We ran r²SCAN+rVV10 on a free-standing rock-salt (Fm-3m) GaN(110) slab with 16 cation layers (without adsorbed species) (remark: not checked against measurements; the film's outer layers changed phase) and found that its excess stress per face along the cell's 2.98 Å edge (positive if tensile) is -20.66 N/m, its excess stress per face perpendicular to the cell's 2.98 Å edge (positive if tensile) is -11.88 N/m and its magnitude of the shear excess stress per face along the cell's 2.98 Å edge is 2.23 N/m. When the band of the O-H stretch of OH bonded to Hf (one mode per cell) at the reacting site before the step O-H* + MoOCl4 → O-MoOCl3* + HCl on OH-covered monoclinic HfO₂(-111) (2.3 terminal OH nm⁻², 2.3 bridging OH nm⁻²) (1.3 nm² surface cell) is calculated with PBEsol (remark: not checked against measurements; other bonds also changed, which the equation doesn't show), the infrared intensity (per cell, field normal to the surface) is 10 km/mol. We ran ωB97M-V/C-PCM//B3LYP-D4 on the oxidation of the Ga–As bond in the GaAs cluster model GaCl₂(H₂O)-AsH₂ by Br₂ in aqueous solution (stepwise oxidation mechanism, 3 additional explicit waters, etchant concentration 1 mol/L) (remark: this method missed its lab check; includes the metal's uptake of water; the metal may hold too few waters) and found that its Gibbs energy of the intermediate relative to the separated reactants (with the bond whole and no new group other than water on the metal after the oxidant has split, 25 °C) is -155.8 kJ/mol. We ran r2SCAN on a Ga vacancy with added 3 H near the interface of amorphous Al₂O₃ on amorphous InGaZnO₄ (d_int = 2.2 Å (in a-InGaZnO₄, from interface #1)) (remark: one site in one model; includes a wider rearrangement of the stack; the passivant doesn't stay bonded at the defect; the defect moves or rebonds away from this site; its depth differs with its charge; not checked against measurements) and found that its binding energy (positive if bound) relative to 3 free H atoms (charge 0 before and after) is 13.54 eV. We ran ωB97M-V//r²SCAN+rVV10 on the etch step (*Si)2(*SiH)SiH + H2O(g) + NH3(g) → (*Si)2(*SiH)Si(OH) + H2(g) + NH3(g) (H2O replacing H, with NH3 as the proton's relay) on Si(100)(2×1)-H, one H atop each dimer atom (1.18 nm² supercell) (remark: r2SCAN+rVV10 missed its lab check on barriers; the saddle may be that of another motion) and found that its transition-state energy (relative to the separated reactants) is 0.28 eV. We ran optB88-vdW//rev-vdW-DF2 on AlF₂I adsorbed on the (10-11) facet of Ni₂Al₃ with Al as the terminating layer (remark: the same calculation in rev-vdW-DF2 missed its lab check on binding energies) and found that its harmonic free energy of adsorption at 10 Pa (200 °C) is -1.47 eV, its harmonic free energy of adsorption at 10 Pa (300 °C) is -1.21 eV and its harmonic free energy of adsorption at 10 Pa (400 °C) is -0.95 eV. When the pre-reaction complex of the gas-phase ligand exchange Ti(C₂H₅)F₃ + Zn(C₂H₅)₂ → Ti(C₂H₅)₂F₂ + Zn(C₂H₅)F (singlet state) is calculated with PW6B95-D3(BJ)//ωB97X-D3(BJ) (remark: not checked against measurements), the enthalpy at 298 K relative to the separated reactants is -21.3 kJ/mol. When a C adatom on Ir(100) is calculated with r²SCAN+rVV10, the distance to the nearest Ir atom (at its lowest site) is 2.03 Å, the height above the clean surface's outermost atom (at its lowest site) is 0.68 Å, the Bader charge (at its lowest site) is -0.61 e and the magnitude of its Hirshfeld spin moment (at its lowest site) is 0.00 μB.